Computed values

We ran r2SCAN on Zn₂Pd₂ScLa (space group P3̄m1) and found that its lanthanum electric field gradient (V_zz) is -3.92 ×10²¹ V/m², its quadrupole asymmetry parameter for lanthanum is 0.00, its absolute value of eQV_zz/h at the lanthanum nucleus is 19.5 MHz, its highest nuclear quadrupole resonance frequency of lanthanum is 4.18 MHz, its scandium electric field gradient (V_zz) is 2.22 ×10²¹ V/m² and its quadrupole asymmetry parameter for scandium is 0.00. When AgGeIrO6 (space group C2/c) is calculated with r2SCAN, the silver electric field gradient (V_zz) is -9.84 ×10²¹ V/m², the quadrupole asymmetry parameter for silver is 0.47, the germanium electric field gradient (V_zz) is -4.07 ×10²¹ V/m², the quadrupole asymmetry parameter for germanium is 0.43, the absolute value of eQV_zz/h at the germanium nucleus is 19.3 MHz and the highest nuclear quadrupole resonance frequency of germanium is 3.17 MHz. When SnPd₆SbTe (space group I4mm) is calculated with r2SCAN, the tin electric field gradient (V_zz) is -1.66 ×10²¹ V/m², the quadrupole asymmetry parameter for tin is 0.00, the antimony electric field gradient (V_zz) is -18.8 ×10²¹ V/m², the quadrupole asymmetry parameter for antimony is 0.00, the absolute value of eQV_zz/h at the antimony nucleus is 246 MHz and the highest nuclear quadrupole resonance frequency of antimony is 73.9 MHz. When Ba2Ru3O9(OH) (space group P212121) is calculated with r2SCAN, the hydrogen electric field gradient (V_zz) is 4.21 ×10²¹ V/m², the quadrupole asymmetry parameter for hydrogen is 0.05, the absolute value of eQV_zz/h at the hydrogen nucleus is 0.291 MHz and the highest nuclear quadrupole resonance frequency of hydrogen is 0.222 MHz.